DFT results

compound	space group	functional	remark	E_mix (ref. Al5Sb2As3 and Ga5Sb2As3, both Cm) [meV/atom]
ordered Al0.6Ga0.4Sb0.4As0.6	Cm	hybrid DFT (HSE06)	doubtful: it includes the strain energy of another functional's geometry	-10.14